Calculated properties

[r²SCAN] HfPd (Cmcm): DOS at EF with SOC = 0.58 per eV per atom
[r²SCAN] TlFeHfS3 (Cmcm): DOS at EF with SOC = 0.23 per eV per atom
[r²SCAN] CsHg2(NO3)2 (P-1): DOS at EF with SOC = 0.04 per eV per atom
[r²SCAN] Sc2Ir3Al (P63/mmc): DOS at EF with SOC = 0.43 per eV per atom, E_coh (SOC) = 6.14 eV per atom
[r²SCAN] YPt8Ag3 (R3m): DOS at EF with SOC = 0.53 per eV per atom
[r²SCAN+U] CoIn2TeO8 (Cmmm): DOS at EF with SOC = 0.20 per eV per atom
[r²SCAN] CrPt12Sn3 (P4/mmm): DOS at EF with SOC = 0.71 per eV per atom
[r²SCAN+rVV10] CrSn3Se6 (R3): DOS at EF with SOC = 0.35 per eV per atom
[r²SCAN+rVV10] HgIn3F3 (P21/m): DOS at EF with SOC = 0.29 per eV per atom
[r²SCAN] Zr2PtAuAl2 (P-6m2): DOS at EF with SOC = 0.48 per eV per atom
[r²SCAN+rVV10] Y5SiBi2 (Pnma): DOS at EF with SOC = 0.70 per eV per atom
[r²SCAN] ZrIr3Al2 (P4/mmm): DOS at EF with SOC = 0.29 per eV per atom, E_coh (SOC) = 6.32 eV per atom
[r²SCAN] Y6Pt2C (P21/c): DOS at EF with SOC = 0.85 per eV per atom, E_coh (SOC) = 5.50 eV per atom
[r²SCAN] Ba2RhZn3Sn4 (P-4m2): DOS at EF with SOC = 0.53 per eV per atom
[r²SCAN] LaAgAu4 (F-43m): DOS at EF with SOC = 0.49 per eV per atom
[r²SCAN] CaPt2Si (P6222): DOS at EF with SOC = 0.37 per eV per atom, E_coh (SOC) = 5.30 eV per atom